Task: estimate the optPBE-vdW result for a neutral N interstitial in Ba3In3Ga2 in P63/mmc (32-atom cell, from the pure elements) (remark: doubtful: it includes the strain energy of another functional's geometry).
Answer: formation energy -0.31 eV

Q: What does rMS-RPBEl give for a neutral Se vacancy (next to 4 Hg) in CdHg5Se2Te4 in Cm (36-atom cell, from the pure elements) (remark: doubtful: it includes the strain energy of another functional's geometry)?
A: The formation energy is 0.88 eV.

Task: estimate the SCAN+rVV10 result for a neutral Ca-on-Au antisite in CaAu2In in Fm-3m (32-atom cell, from the pure elements) (remark: doubtful: it includes the strain energy of another functional's geometry).
Answer: formation energy -0.09 eV

Q: What does r2SCAN+D4 give for a neutral Ga vacancy (site 2 of 5) in InGa5PAs5 in Pm (24-atom cell, from the pure elements) (remark: doubtful)?
A: The formation energy is 3.63 eV.

Task: estimate the DFT-PBEsol result for the point defect Oᵢ (q = 0) in LaTiO₃ in R-3c (pure-element reservoirs, 30-atom supercell).
Answer: formation energy -2.54 eV

Task: estimate the hybrid DFT (HSE06) result for a neutral As vacancy in GaBAsSb in Pmm2 (32-atom cell, from the pure elements) (remark: doubtful: it includes the strain energy of another functional's geometry).
Answer: formation energy 1.10 eV

Task: estimate the SevenNet-0 (machine-learned potential) result for the point defect V(In) (q = 0) (site 2 of 2) in Au₁₂CuIn₃ in P4/mmm (pure-element reservoirs, 32-atom supercell).
Answer: formation energy 0.62 eV

Task: estimate the DFT-PBEsol result for the point defect V(Al) (q = 0) (site 2 of 3) in TiRu₆Al₅ in I4/mmm (pure-element reservoirs, 24-atom supercell).
Answer: formation energy 4.51 eV